r²SCAN+rVV10 with HSE06 band edges gives LaSb₅O₁₂ (10-14) (R-3m) deposited on GeTe (11-20) (R3m) a valence band offset ΔEv (positive if lower in the substrate) of -3.55 eV and a conduction band offset ΔEc (positive if lower in the substrate) of 0.45 eV.

r²SCAN+rVV10 with dielectric-dependent hybrid r²SCAN band edges gives ZnSnP₂ (110) (I-42d) deposited on AgInS₂ (110) (I-42d) (remark: not checked against measurements) a valence band offset ΔEv (positive if lower in the substrate) of 0.67 eV and a conduction band offset ΔEc (positive if lower in the substrate) of 0.69 eV.

r²SCAN+rVV10 with HSE06 band edges gives GaTe (20-1) (C2/m) deposited on XeF₂ (101) (I4/mmm) a valence band offset ΔEv (positive if lower in the substrate) of 3.08 eV and a conduction band offset ΔEc (positive if lower in the substrate) of 0.86 eV.

r²SCAN+rVV10 gives AlGaAs₂ (100) (P-4m2) [zincblende (110)] deposited on ZnSe (110) (F-43m) (remark: not checked against measurements) a valence band offset ΔEv (positive if lower in the substrate) of 0.78 eV and a conduction band offset ΔEc (positive if lower in the substrate) of 0.38 eV.

r²SCAN+rVV10 with HSE06 band edges gives MoS₂ (0001) (R3m) deposited on CeO₂ (111) (Fm-3m) a valence band offset ΔEv (positive if lower in the substrate) of 1.31 eV and a conduction band offset ΔEc (positive if lower in the substrate) of -0.75 eV.

r²SCAN+rVV10 with HSE06 band edges predicts that Mg₂Ge (111) (Fm-3m) deposited on ScF₃ (110) (Pm-3m) has a valence band offset ΔEv (positive if lower in the substrate) of 6.73 eV and a conduction band offset ΔEc (positive if lower in the substrate) of -1.65 eV.

r²SCAN+rVV10 with HSE06 band edges gives Cu₂ZnGeS₄ (001) (I-42m) deposited on AlGa₃N₄ (010) (Cm) [wurtzite (11-20)] a valence band offset ΔEv (positive if lower in the substrate) of 0.71 eV and a conduction band offset ΔEc (positive if lower in the substrate) of -1.36 eV.

r²SCAN+rVV10 with dielectric-dependent hybrid r²SCAN band edges predicts that CuAlS₂ (110) (I-42d) deposited on CuGaS₂ (110) (I-42d) has a valence band offset ΔEv (positive if lower in the substrate) of -0.40 eV.

r²SCAN+rVV10 with HSE06 band edges gives P21/c La2Si2O7(001) on I-42d CaGeN2(101) a valence band offset ΔEv (positive if lower in the substrate) of -2.89 eV and a conduction band offset ΔEc (positive if lower in the substrate) of 0.05 eV.

r²SCAN+rVV10 with HSE06 band edges gives InGaP₂ (100) (P-4m2) [zincblende (110)] deposited on GaP (110) (F-43m) (remark: not checked against measurements) a valence band offset ΔEv (positive if lower in the substrate) of 0.21 eV and a conduction band offset ΔEc (positive if lower in the substrate) of -0.22 eV.

r²SCAN+rVV10 with HSE06 band edges predicts that Ga₂O₃ (100) (C2/m) deposited on Ba₂ZnO₃ (001) (C2/c) has a valence band offset ΔEv (positive if lower in the substrate) of -0.90 eV and a conduction band offset ΔEc (positive if lower in the substrate) of -1.20 eV.

DFT-HSE06 predicts that I-42d CuInSe2(110) on Fd-3m Ge(110) has a valence band offset ΔEv (positive if lower in the substrate) of -0.76 eV. Experiment gives the interface of Ge with CuInSe2 a valence band offset of 0.48 eV (Ge's edge is the higher, amorphous Ge on fractured CuInSe2, staggered gaps, photoemission).

r²SCAN+rVV10 with HSE06 band edges predicts that Fd-3m CoCr2O4(111) on P-3m1 PtS2(0001) has a valence band offset ΔEv (positive if lower in the substrate) of -1.14 eV and a conduction band offset ΔEc (positive if lower in the substrate) of 1.51 eV.

r²SCAN+rVV10 with HSE06 band edges predicts that Si (100) (Fd-3m) deposited on Cu₂SiS₃ (010) (Cc) has a valence band offset ΔEv (positive if lower in the substrate) of 0.63 eV and a conduction band offset ΔEc (positive if lower in the substrate) of -0.76 eV.

r²SCAN+rVV10 with HSE06 band edges predicts that AgInO₂ (01-12) (R-3m) deposited on Si (110) (Fd-3m) has a valence band offset ΔEv (positive if lower in the substrate) of -1.25 eV and a conduction band offset ΔEc (positive if lower in the substrate) of -0.75 eV.

r²SCAN+rVV10 predicts that InSb (100) (F-43m) deposited on CdTe (100) (F-43m), fit 2 has a valence band offset ΔEv (positive if lower in the substrate) of 0.39 eV. As measured, the interface of InSb with CdTe has a valence band offset of 0.87 eV (InSb's edge is the higher).

r²SCAN+rVV10 with HSE06 band edges predicts that F-43m ZnTe(110) on C2/c Y2SiO5(10-1) has a valence band offset ΔEv (positive if lower in the substrate) of 3.12 eV and a conduction band offset ΔEc (positive if lower in the substrate) of -1.41 eV.

r²SCAN+rVV10 with HSE06 band edges predicts that V₂O₅ (001) (P2₁/m) deposited on TbAsO₄ (100) (I4₁/amd) (remark: 4f levels left out) has a valence band offset ΔEv (positive if lower in the substrate) of -1.38 eV and a conduction band offset ΔEc (positive if lower in the substrate) of -4.54 eV.

r²SCAN+rVV10 with HSE06 band edges predicts that SiO₂ (001) (I-42d) deposited on Hf₂N₂S (01-11) (P-3m1) has a valence band offset ΔEv (positive if lower in the substrate) of -3.61 eV and a conduction band offset ΔEc (positive if lower in the substrate) of 2.47 eV.

r²SCAN+rVV10 with HSE06 band edges gives P-4m2 InGaAs2(100) [zincblende (110)] on Pm-3m ScF3(110) a valence band offset ΔEv (positive if lower in the substrate) of 6.33 eV and a conduction band offset ΔEc (positive if lower in the substrate) of -1.90 eV.

r²SCAN+rVV10 gives ZnS (100) (F-43m) deposited on AlP (100) (F-43m), fit 2 a valence band offset ΔEv (positive if lower in the substrate) of -0.07 eV.

r²SCAN+rVV10 with HSE06 band edges gives CsO (010) (Immm) deposited on BaAl₂O₄ (0001) (P6₃22) a valence band offset ΔEv (positive if lower in the substrate) of 2.74 eV and a conduction band offset ΔEc (positive if lower in the substrate) of 0.34 eV.

r²SCAN+rVV10 with HSE06 band edges predicts that ZnSe (110) (F-43m) deposited on YNiBi (110) (F-43m) has a valence band offset ΔEv (positive if lower in the substrate) of -1.32 eV and a conduction band offset ΔEc (positive if lower in the substrate) of 0.81 eV.

r²SCAN+rVV10 with HSE06 band edges predicts that Bi₂Ti₄O₁₁ (100) (C2/c) deposited on Sr₂TiO₄ (001) (I4/mmm) has a valence band offset ΔEv (positive if lower in the substrate) of -0.85 eV and a conduction band offset ΔEc (positive if lower in the substrate) of -0.83 eV.

r²SCAN+rVV10 with HSE06 band edges predicts that F-43m CdTe(110) on R-3m KPrO2(0001) (remark: 4f levels left out) has a valence band offset ΔEv (positive if lower in the substrate) of -0.59 eV and a conduction band offset ΔEc (positive if lower in the substrate) of -4.32 eV.

r²SCAN+rVV10 with HSE06 band edges predicts that Pa-3 MgSe2(100) on Fm-3m SrTe(100) has a valence band offset ΔEv (positive if lower in the substrate) of -0.06 eV and a conduction band offset ΔEc (positive if lower in the substrate) of 0.41 eV.

r²SCAN+rVV10 with HSE06 band edges gives MgTe (11-20) (P6₃mc) deposited on La₂Zr₂O₇ (110) (Fd-3m) a valence band offset ΔEv (positive if lower in the substrate) of 2.01 eV and a conduction band offset ΔEc (positive if lower in the substrate) of -0.42 eV.

r²SCAN+rVV10 with HSE06 band edges gives F-43m InP(111)B on P63/mmc InSe(0001) a valence band offset ΔEv (positive if lower in the substrate) of 1.10 eV and a conduction band offset ΔEc (positive if lower in the substrate) of 1.36 eV.

r²SCAN+rVV10 with HSE06 band edges gives P3121 B2O3(01-11) on I4/mmm Bi2O2Te(112) a valence band offset ΔEv (positive if lower in the substrate) of -5.06 eV.

r²SCAN+rVV10 with HSE06 band edges predicts that ThSe₂ (101) (Pnma) deposited on CaH₂ (001) (Pnma) has a valence band offset ΔEv (positive if lower in the substrate) of -0.29 eV and a conduction band offset ΔEc (positive if lower in the substrate) of -3.37 eV.

r²SCAN+rVV10 with HSE06 band edges gives Cm B4C(010) on Pnma ThS2(100) a valence band offset ΔEv (positive if lower in the substrate) of 0.11 eV and a conduction band offset ΔEc (positive if lower in the substrate) of 2.24 eV.

r²SCAN+rVV10 with HSE06 band edges gives Pmc21 ScAlN2(010) [wurtzite (10-10)] on Pnma NdBO3(101) (remark: 4f levels left out) a valence band offset ΔEv (positive if lower in the substrate) of 1.91 eV and a conduction band offset ΔEc (positive if lower in the substrate) of -0.30 eV.